Simulation summary

gaseous Se(OH)(OtBu), name: (tert-butoxo)(hydroxo)selenium by ωB97M-V//ωB97X-D3(BJ) (remark: not checked against measurements; spin-contaminated) → vertical detachment energy of the anion 2.78 eV